Simulation summary

## Zr4AlC3 in P6_3/mmc, neutral C-on-Al antisite (C_Al), 48-atom cell
r2SCAN results
mean radial shift ⟨Δr⟩ of the defect's first neighbours (negative if inward): -0.037 Å
maximum host-atom displacement Δr_max: 0.326 Å